Calculated properties

Within r2SCAN+D3(BJ), Sn5Ge9Si2 (space group Cm) is found to have a DOS within ~0.4 eV of EF of 0.075 states/eV per atom.
The neutral point defect V_C (site 1 of 2) in Hf5C3Sn2 (space group P-1) (30-atom simulation cell) was studied in r2SCAN+D3(BJ)+SOC, where its DOS within ~0.4 eV of EF equals 0.338 states/eV per atom.
Sn substituting for In in Hf3Rh2In3 (space group P31m) (1 in 18) was studied in SCAN+rVV10, where its DOS within ~0.4 eV of EF equals 0.399 states/eV per atom.
N substituting for O in SrLa2AlO (space group P2/m) (1 in 6) was studied in GGA-PBEsol, where its DOS within ~0.4 eV of EF equals 0.563 states/eV per atom.
Within HISS, a neutral Sb-on-Au antisite in Au2Ga2Sb (space group P63/mmc) (30-atom cell) is found to have a DOS within ~0.4 eV of EF of 0.293 states/eV per atom.
Within optPBE-vdW, B6AlInSb6As2 (space group Fmm2) is found to have a DOS within ~0.4 eV of EF of 0.114 states/eV per atom and a B3AlSb3As–B3InSb3As mixing energy (Pmm2 endmembers as reference) of 4.973 meV/atom.
Within GGA-PBEsol, the neutral point defect V_Co in Co2IrNb (space group P4/mmm) (32-atom simulation cell) is found to have a DOS within ~0.4 eV of EF of 0.933 states/eV per atom.
Within SOGGA, Ag2Pt7La3 (space group C2/m) is found to have a DOS within ~0.4 eV of EF of 0.574 states/eV per atom.
The neutral point defect V_I (site 2 of 2) in NbCs2ClI5 (space group I4mm) (36-atom simulation cell) was studied in LDA, where its DOS within ~0.4 eV of EF equals 0.809 states/eV per atom.
Within r²SCAN, the point defect Sn_Si in A15 Nb3Si (sublattice concentration 1/8) is found to have a DOS within ~0.4 eV of EF of 1.009 states/eV per atom.
Sc5Co4Ni (space group P4/mmm) was studied in GGA-PBEsol, where its DOS within ~0.4 eV of EF equals 0.573 states/eV per atom, its spin polarization ratio near the Fermi energy equals 11.18 % and its maximum local spin moment equals 0.494 Bohr magnetons.
The point defect P_C (next to 6 Ti) in NbTi3C2N2 (space group R3m) (sublattice concentration 1/8) was studied in r2SCAN+D3(BJ)-ATM+SOC, where its DOS within ~0.4 eV of EF equals 0.361 states/eV per atom.
Within HSE, As substituting for Si in HfNi2Si2 (space group I4/mmm) (1 in 18) is found to have a DOS within ~0.4 eV of EF of 0.326 states/eV per atom.
Within PBEsol+SOC, the neutral point defect V_Pt (next to 3 Al and 6 U) in AlPtU (space group P-62m) (27-atom simulation cell) (remark: doubtful) is found to have a DOS within ~0.4 eV of EF of 1.571 states/eV per atom, a total magnetic moment per cell of 6.248 Bohr magnetons, a maximum local spin moment of 1.310 Bohr magnetons and a maximum absolute local orbital moment of 1.477 Bohr magnetons.
The point defect Ru_Co (site 1 of 5) in Co5Fe3 (space group P4mm) (sublattice concentration 1/20) was studied in GGA-PBEsol, where its DOS within ~0.4 eV of EF equals 0.979 states/eV per atom, its spin polarization ratio near the Fermi energy equals -46.37 %, its total magnetic moment per cell equals 64.33 Bohr magnetons and its maximum local spin moment equals 2.717 Bohr magnetons.
Within HSE, the neutral point defect B_i in 312 MAX phase Hf3C2Sn (36-atom simulation cell) is found to have a DOS within ~0.4 eV of EF of 0.247 states/eV per atom.
The point defect Ti_Zr in Al3Zn3Zr2 (space group Pmmm) (sublattice concentration 1/8) was studied in r²SCAN, where its DOS within ~0.4 eV of EF equals 0.282 states/eV per atom.
Within r²SCAN, Hf3Zr3FeSn2 (space group P-62m) is found to have a DOS within ~0.4 eV of EF of 0.865 states/eV per atom and a Zr6FeSn2–Hf6FeSn2 mixing energy (P-62m endmembers as reference) of 35.71 meV/atom.
Within r²SCAN, the point defect Mg_Co in AuCo2S4 (space group I4_1/amd) (sublattice concentration 1/8) is found to have a DOS within ~0.4 eV of EF of 0.484 states/eV per atom.
The neutral point defect Xe_i in Cu2LaSrAs2 (space group P-3m1) (24-atom simulation cell) was studied in r2SCAN+SOC, where its DOS within ~0.4 eV of EF equals 0.344 states/eV per atom.
Within r²SCAN, the point defect Ga_Si in Ti3Si (space group Cmcm) (sublattice concentration 1/8) is found to have a DOS within ~0.4 eV of EF of 0.896 states/eV per atom.
Within optB88-vdW, the neutral point defect Ca_Al (next to 10 Al) in Al11RhCa (space group P-1) (26-atom simulation cell) is found to have a DOS within ~0.4 eV of EF of 0.391 states/eV per atom.
Within rev-vdW-DF2, Ba6Cu3Al2Ga19 (space group P2) (far pair) (remark: doubtful) is found to have a DOS within ~0.4 eV of EF of 0.349 states/eV per atom.
The point defect Au_V in B2 RuV (sublattice concentration 1/16) was studied in r2SCAN-L, where its DOS within ~0.4 eV of EF equals 1.269 states/eV per atom.